First-principles data

Ge(100)-(2×1) with H-Ge-Ge-H surface dimers, reaction Ge-H* + ZrCp(NMe2)3 → Ge-Zr(C5H5)(NMe2)2* + HNMe2 (ligand exchange on a hydrogen-ended surface), 1.28 nm² supercell
functional: ωB97M-V//r2SCAN+rVV10
remark: not checked against measurements; a lower path may exist
energy barrier measured from the adsorbed state: 0.44 eV
apparent activation energy (TS relative to the separated reactants): -0.36 eV
E_a,rev (from adsorbed products): 0.98 eV
ΔE‡_overall, largest rise from any state to a subsequent one, desorption step included: 0.61 eV